First-principles data

[SOGGA11] BaScCuSe3 [Cmcm], I_Se (4-fold site), substituted fraction x = 1/18: substitution energy E_sub = 1.64 eV
[r²SCAN] Ca6Pd2Ge [P31m], Ag substituting for Pd, 1 in 6: substitution energy E_sub = 0.79 eV
[mBEEF] In2GaAs2Sb [Pmm2], Sn_Ga (next to 4 As), substituted fraction x = 1/4 (remark: doubtful: it includes the strain energy of another functional's geometry): substitution energy E_sub = 0.87 eV
[r2SCAN+D4] RbCdCO3F [P-6c2], Cs_Rb, substituted fraction x = 1/6 (remark: doubtful: it includes the strain energy of another functional's geometry): substitution energy E_sub = 0.14 eV
[GGA-PBEsol] MgPt6Pd [Fm-3m], Al_Mg, substituted fraction x = 1/4: substitution energy E_sub = -0.23 eV
[r²SCAN] antiperovskite La3InO [Pm-3m], Cd substituting for In, 1 in 8: substitution energy E_sub = 0.83 eV
[GGA-PBEsol] Sr8AuP5 [I-4], Se_P (site 2 of 2), substituted fraction x = 1/10: substitution energy E_sub = -1.27 eV
[AM05] tetragonal Mg2TiO4, Zr_Ti, substituted fraction x = 1/4 (remark: doubtful: it includes the strain energy of another functional's geometry): substitution energy E_sub = -0.39 eV
[PET-OMat-S (machine-learned potential)] C54 TiSi2 [Fddd], Mo substituting for Si, 1 in 24: substitution energy E_sub = 1.40 eV
[GGA-PBEsol] CuInHfSe4 [Imma], Cd substituting for Cu, 1 in 4: substitution energy E_sub = -0.31 eV
[PET-OMAD-S (machine-learned potential)] Sc2AuAg3 [P4mm], Zr_Sc (next to 9 Ag and 1 Au), substituted fraction x = 1/8: substitution energy E_sub = 0.65 eV
[mBEEF] K2PtCl6-type Rb2HfCl6, Ta_Hf, substituted fraction x = 1/4 (remark: doubtful: it includes the strain energy of another functional's geometry): substitution energy E_sub = 3.81 eV
[GGA-PBEsol] Ti2Sn [P63/mmc], Fe_Sn, substituted fraction x = 1/12: substitution energy E_sub = 0.77 eV
[GGA-PBEsol] CoNiB [Fdd2], Ga_Co, substituted fraction x = 1/8: substitution energy E_sub = 0.76 eV
[MACE-MPA-0 (machine-learned potential)] NbMnFeAl [F-43m], Ta_Nb, substituted fraction x = 1/8: substitution energy E_sub = -0.22 eV
[r2SCAN+SOC] Ba2Nb5O9 [P4/mmm], Cd_Nb (5-fold site), substituted fraction x = 1/10: substitution energy E_sub = 2.93 eV
[HSE] Ru2NiAgAl6 [C2], Si_Al (site 4 of 6), substituted fraction x = 1/18 (remark: doubtful: it includes the strain energy of another functional's geometry): substitution energy E_sub = 1.23 eV
[HSE] K3AlO3 [C2/m], Cd_Al, substituted fraction x = 1/4: substitution energy E_sub = 7.37 eV
[GGA-PBEsol] ZrNb3N4 [P-6m2], B_N (next to 6 Nb), substituted fraction x = 1/16: substitution energy E_sub = 1.90 eV
[MACE-MPA-0 (machine-learned potential)] ScPd5Te [P4/mmm], S_Te, substituted fraction x = 1/4: substitution energy E_sub = 0.64 eV
[MS-B86bl] Hg2ZnSTe2 [Cm], Sb_Te (site 2 of 4), substituted fraction x = 1/12 (remark: doubtful: it includes the strain energy of another functional's geometry): substitution energy E_sub = 0.88 eV
[HSE] Nb6WZn [I4/mmm], Cu_Zn, substituted fraction x = 1/4 (remark: doubtful: it includes the strain energy of another functional's geometry): substitution energy E_sub = 0.39 eV
[HSE] 1T-TiS2, Ru_Ti, substituted fraction x = 1/9 (remark: doubtful: it includes the strain energy of another functional's geometry): substitution energy E_sub = 3.94 eV
[N12] Pt3Al [I4/mcm], Ta substituting for Al, 1 in 8 (remark: doubtful: it includes the strain energy of another functional's geometry): substitution energy E_sub = -0.05 eV
[HSE] orthorhombic LaTaO4, Au_Ta, substituted fraction x = 1/4: substitution energy E_sub = 12.56 eV
[optPBE-vdW] Y2Ir3Si5 [C2/c], Pb substituting for Si (site 1 of 3), 1 in 20 (remark: doubtful: it includes the strain energy of another functional's geometry): substitution energy E_sub = 2.79 eV
[HSE] Ca2Pd3Zn [R-3m], Sr_Ca, substituted fraction x = 1/8: substitution energy E_sub = 0.30 eV
[r2SCAN+D3(BJ)+SOC] In3GaP2Sb2 [P1], Sn substituting for Sb (site 2 of 2), 1 in 8 (remark: doubtful: it includes the strain energy of another functional's geometry): substitution energy E_sub = 0.77 eV
[DFT-LDA] ordered Si0.5Ge0.25Sn0.25 [Fmm2], In_Si, substituted fraction x = 1/16 (remark: doubtful): substitution energy E_sub = 0.30 eV
[PET-OMAD-S (machine-learned potential)] Sb2SSeTe, Pb_Sb (site 4 of 6) in a sheet, substituted fraction x = 1/18: substitution energy E_sub = -0.40 eV
[r2SCAN+SOC] Nb2WMo4 [R3m], Sn_Nb (site 1 of 2), substituted fraction x = 1/8: substitution energy E_sub = 1.01 eV
[PET-OMAD-S (machine-learned potential)] Ta2RhC [R-3m], V substituting for Ta, 1 in 14: substitution energy E_sub = 0.27 eV